{"formula": "lead magnesium tungstate", "sg": "No. 225", "xc": "HSE", "computed least direct gap [eV]": 3.83, "computed band gap with spin-orbit coupling [eV]": 3.42, "computed least direct gap with spin-orbit coupling [eV]": 3.42}
{"formula": "Cs3Tl2Br5Cl2", "sg": "No. 139", "xc": "r2SCAN+rVV10", "computed band gap with spin-orbit coupling [eV]": 0.00}